DFT results

According to r²SCAN+U, ZnV2O6 [C2/c] has a shear modulus G of 8 GPa and a modulus of elasticity in tension of 18 GPa.

At the r²SCAN+rVV10 level, MoPo2 [No. 194] shows a shear modulus G of 26 GPa and a modulus of elasticity in tension of 63 GPa.

At the r²SCAN+rVV10 level, Al6O [No. 156] shows a shear modulus G of 55 GPa and a modulus of elasticity in tension of 140 GPa.

At the r²SCAN level, Ta4WC5 [No. 87] shows a shear modulus G of 219 GPa and a modulus of elasticity in tension of 543 GPa.

At the r²SCAN+rVV10 level, Ag4PbMg13In2Te20 [No. 82] shows a shear modulus G of 12 GPa and a modulus of elasticity in tension of 34 GPa.

At the r²SCAN level, CuV(PO4)2 [P21/m] shows a shear modulus G of 44 GPa and a modulus of elasticity in tension of 102 GPa.

According to r²SCAN+rVV10, Mg2ZnO3 [No. 70] has a shear modulus G of 112 GPa and a modulus of elasticity in tension of 277 GPa.

At the GGA-PBEsol level, Hf9Si8N16 [No. 12] shows a shear modulus G of 83 GPa and a modulus of elasticity in tension of 214 GPa.

According to r²SCAN+rVV10, Cs2Ti9Pb5Bi6 [No. 166] has a shear modulus G of 21 GPa and a modulus of elasticity in tension of 54 GPa.

At the GGA-PBEsol level, Ti36SnSi17N18 [No. 187] shows a shear modulus G of 117 GPa and a modulus of elasticity in tension of 292 GPa.

According to r²SCAN, Hf2Zr2TiC3N2 [No. 12] has a shear modulus G of 192 GPa and a modulus of elasticity in tension of 459 GPa.

At the r²SCAN+U level, CoF2 [No. 225] shows a shear modulus G of 50 GPa and a modulus of elasticity in tension of 133 GPa. When CoF2 (rutile, P42/mnm) is measured, the shear modulus is 37.71 GPa (298 K, Hill average from single-crystal elastic constants, ultrasonic pulse).

At the r²SCAN level, Nd2Se3 [No. 62] shows a shear modulus G of 35 GPa and a modulus of elasticity in tension of 88 GPa.

At the r²SCAN level, V13S16 [No. 2] shows a shear modulus G of 63 GPa and a modulus of elasticity in tension of 151 GPa.

At the r²SCAN level, Rh2HfSn [No. 139] shows a shear modulus G of 73 GPa and a modulus of elasticity in tension of 195 GPa.

At the GGA-PBEsol level, Rb2CuVTe2Se2 [No. 15] shows a shear modulus G of 7 GPa and a modulus of elasticity in tension of 19 GPa.

According to r²SCAN, TlScO3 [No. 161] has a shear modulus G of 63 GPa and a modulus of elasticity in tension of 167 GPa.

At the r²SCAN level, Ba16GdSc15O40 [No. 6] shows a shear modulus G of 51 GPa and a modulus of elasticity in tension of 133 GPa.

At the r²SCAN level, Tb2Ni2O7 [No. 227] shows a shear modulus G of 114 GPa and a modulus of elasticity in tension of 289 GPa.

According to r²SCAN, Gd3O(CO3)3(OH) [No. 159] has a shear modulus G of 36 GPa and a modulus of elasticity in tension of 96 GPa.

According to r²SCAN+U, MgNi2(BO3)2 [No. 58] has a shear modulus G of 83 GPa and a modulus of elasticity in tension of 212 GPa.

According to r²SCAN, Sc7HfV7O28(CO4) [No. 8] has a shear modulus G of 61 GPa and a modulus of elasticity in tension of 163 GPa.

According to r²SCAN, TaSbO4 [No. 52] has a shear modulus G of 52 GPa and a modulus of elasticity in tension of 134 GPa.

According to r²SCAN, ZrNbGaGe3 [No. 5] has a shear modulus G of 95 GPa and a modulus of elasticity in tension of 230 GPa.

According to r²SCAN, GdB2C2 [No. 127] has a shear modulus G of 131 GPa and a modulus of elasticity in tension of 316 GPa.

According to r²SCAN, TmTaO4 [No. 13] has a shear modulus G of 78 GPa and a modulus of elasticity in tension of 200 GPa.

At the r²SCAN level, PrAl2Si2 [No. 164] shows a shear modulus G of 45 GPa and a modulus of elasticity in tension of 113 GPa.

According to r²SCAN, Ni9Be2Ge4 [No. 121] has a shear modulus G of 57 GPa and a modulus of elasticity in tension of 154 GPa.

At the r²SCAN level, Mg3Ti2O7 [No. 36] shows a shear modulus G of 89 GPa and a modulus of elasticity in tension of 228 GPa.

At the r²SCAN+rVV10 level, Sc2HfTe2 [No. 139] shows a shear modulus G of 31 GPa and a modulus of elasticity in tension of 74 GPa.

According to r²SCAN, W2Si [No. 140] has a shear modulus G of 147 GPa and a modulus of elasticity in tension of 378 GPa.

According to r²SCAN, MgCo8CdB8 [No. 13] has a shear modulus G of 103 GPa and a modulus of elasticity in tension of 260 GPa.